Calculated properties

crystal & theory & in-plane misfit strain with respect to fcc (110) of the same atomic volume (positive in tension) [%] \\
\hline
Pt(110) substrate with a pseudomorphic V coating & r²SCAN+rVV10 & 4.7 \\